DFT results

| crystal | space group | system | functional | density of states within about 0.4 eV of the Fermi level [states/eV per atom] |
|---|---|---|---|---|
| hexagonal Ti₂ZnN | P6₃/mmc, hexagonal | Zn-site Si, 1-in-8 replacement | SG4 | 0.500 |